## In3AlP3As in R3m
PBEsol results
calculated maximum bandgap in the neighbourhood of the Fermi energy: 0.576 eV
calculated E_LUMO − E_HOMO: 0.576 eV

## platinum disulfide in No. 61, free-standing 2D crystal, 1 layer
r²SCAN+rVV10 results
average distance from each atom to its closest neighbor: 2.183 angstrom
thickness d from the bottommost to the topmost atom: 1.297 angstrom
lattice parameter a: 5.406 angstrom
b lattice parameter: 5.504 angstrom

## AlGa4As5 (010) in No. 8, 8.1 Å film
LDA results
CBM depth below vacuum: 4.12 eV

## SnCa2Te3 (100) in No. 71, 8.9 Å film
HSE06 results
ionisation energy: 4.13 eV